rev-vdW-DF2 gives BiCsOBr2 in P4/mmm, #123 an atomic volume of 31.5 Å^3/atom. a learned potential, which relaxed it where DFT didn't predicts that Be3PtSc3Si2 in P-62m, #189 has a volume after relaxation with a machine-learning potential only of 14.72 Å^3/atom, a formation energy (MLIP relaxation, no DFT) of -0.705 eV per atom and an energy above hull after MLIP-only relaxation of 29 meV atom⁻¹. r²SCAN gives Sb2Se2S in R-3m, #166 an atomic volume of 27.2 Å^3/atom. r²SCAN gives ordered Ba0.5Sr0.5O in I41/amd, #141 a computed smallest direct band-gap energy E_g,dir of 2.83 eV. HSE06 gives Bi3TeO9B in P63, #173 a computed bandgap of 4.03 eV. r2SCAN+rVV10 gives TaBiF6 in C2/m, #12 a formation energy of -2.96 eV per atom. r2SCAN+rVV10 predicts that BeTlLiCl6 in P1, #1 has a lowest optical phonon frequency of 54 cm^-1, a wavenumber of the highest vibrational mode at the Brillouin zone center with TO–LO splitting of 562 cm^-1, a summed width of the hyperbolic frequency windows of 278 cm^-1 and a lowest IR-active phonon frequency of 54 cm^-1. HSE06 predicts that AgAuSe in Cmme has a computed bandgap of 1.40 eV. r2SCAN, for the best-conducting or the mean polarisation gives ordered Mg0.75Zn0.25 in P63/mmc, #194 a lowest plasmon energy (best-conducting or mean polarization) of 11.55 eV. r2SCAN's bands with HSE06's correction to the gap (without spin-orbit coupling) predicts that Zn4SrO5 in Amm2, #38 (temperature: 300, carriers: electrons, doping: 19) has a computed electronic band gap of the bands employed of 3.04 eV. r²SCAN predicts that YScSe2 in P63/mmc has a formation energy of -1.88 eV per atom. a learned potential, quasi-harmonic to first order, on a structure that the potential relaxed and DFT didn't predicts that InRuTb2 in Fm-3m, #225 has a MLIP-predicted CLTE at T = 300 K, averaged over the three axes of 10.6 10⁻⁶/K, a mean linear thermal expansion coefficient from 300 to 1000 K predicted by a machine-learning potential of 10.7 10⁻⁶/K, a mean Grüneisen constant at 300 K using a machine-learned force field of 1.61, a constant-volume temperature derivative of pressure at 300 K from a machine-learned force field of 2.89 MPa/K, a linear thermal expansion coefficient along the a axis at 300 K from a machine-learning potential of 10.6 10⁻⁶/K and a MLIP-predicted axial thermal expansion coefficient α_b at 300 K of 10.6 10⁻⁶/K. PBEsol predicts that Nb2HfC3 in P-3m1, #164 has a density ρ of 9.73 g cm⁻³ and an electronic density of states at the Fermi level N(E_F) of 0.28 per eV per atom. r²SCAN predicts that V2NaCsO6 in C2/c, #15 has a density ρ of 3.51 g cm⁻³, an energy above the convex hull of competing phases of 10 meV atom⁻¹ and a cohesive energy of the solid of 5.33 eV per atom. DD-r2SCANH with spin-orbit coupling predicts that NaLiGa2Te4 in I-4 has a DD-r2SCANH minimum direct gap minus fundamental gap of 0.09 eV. r²SCAN gives CsGaH3 in C2/m a density ρ of 2.98 g cm⁻³, an energy above the convex hull of competing phases of 8 meV atom⁻¹ and a cohesive energy of the solid of 2.39 eV per atom. r²SCAN gives AuRbCs in Cmcm, #63 a density ρ of 3.64 g cm⁻³, an energy above the convex hull of competing phases of 83 meV atom⁻¹, a cohesive energy of the solid of 1.78 eV per atom and an electronic density of states at the Fermi level N(E_F) of 0.64 per eV per atom. r2SCAN+rVV10 gives ordered Sn0.5Ge0.5Se in Pmc21, #26 a frequency of the lowest-lying optic mode at the zone centre of 35 cm^-1 and a wavenumber of the highest vibrational mode at the Brillouin zone center with TO–LO splitting of 222 cm^-1. r²SCAN predicts that ZnCsAs in Cmce, #64 has an ε_∞ (r2SCAN) of 7.82. r2SCAN, of the electrons alone, at long wavelengths gives MoLuN3 in Pna21, #33 a birefringence of 0.217 and an optical refractive index of 3.489. r2SCAN with spin-orbit coupling gives PbPdC2O6 in P-1, #2 a VB-edge spin splitting Δ_v from r2SCAN of 0.000 meV, an α_R (VBM, r2SCAN) of 0.00 eV Å, a r2SCAN spin splitting at the conduction band minimum of 0.000 meV, a Rashba parameter at the conduction band minimum (r2SCAN) of 0.00 eV Å and a r2SCAN VBM valley splitting of 0.000 meV. r²SCAN gives Li2SiCl6 in Fm-3m, #225 a density ρ of 2.09 g cm⁻³, an energy above the convex hull of competing phases of 317 meV atom⁻¹ and a cohesive energy of the solid of 3.14 eV per atom. LDA gives LiAlCl4 in I-4 a TDDFT absorption depth at 30.4 nm of 479.3 nm, a TDDFT absorption depth at 58.4 nm of 13.6 nm, a TDDFT reflectance at 30.4 nm of 0.24 %, a TDDFT reflectance at 58.4 nm of 6.5 % and an α⁻¹(30.4 nm)/α⁻¹(58.4 nm) of 35.2. r2SCAN+rVV10 predicts that InPb2Se2Br in P3m1, #156 has a formation energy of -0.66 eV per atom. r2SCAN+rVV10 with independent particles and G0W0's gap gives MgTeCl6 in P-31c an independent-particle electronic dielectric constant of 3.96, an Abbe number of 20.7, a spread in the absorption edge across light polarizations of 0.00 eV and a maximum theoretical power conversion efficiency (PCE) of a solar absorber layer 500 nm thick of 0.0 %. r2SCAN, for the best-conducting or the mean polarisation gives Mg2AuAl3 in R-3m a lowest plasmon energy (best-conducting or mean polarization) of 14.42 eV. r2SCAN+rVV10 predicts that Na2InGaTe4 in I-4 has a density ρ of 4.39 g cm⁻³, an energy above the convex hull of competing phases of 24 meV atom⁻¹ and a cohesive energy of the solid of 2.94 eV per atom. r²SCAN gives CdHgMg in Pnma, #62 a net magnetization of 0.00 μ_B/atom. r²SCAN predicts that ZnCd5La3 in P-62m, #189 has a density ρ of 7.33 g cm⁻³, an energy above the convex hull of competing phases of 16 meV atom⁻¹ and an electronic density of states at the Fermi level N(E_F) of 0.84 per eV per atom. r²SCAN predicts that NiPd2Be3 in P-3m1 has a formation energy of -0.50 eV per atom. r²SCAN predicts that Hg6Th in P4/mmm, #123 has a formation energy of -0.17 eV per atom. derived from a calculation of effective masses (r2SCAN on HSE06+D3's structure, without spin-orbit coupling) predicts that CdSrSbBr in P-3m1, #164 has a r2SCAN-calculated average conduction-band effective mass parallel to the layers of 0.10 m_e.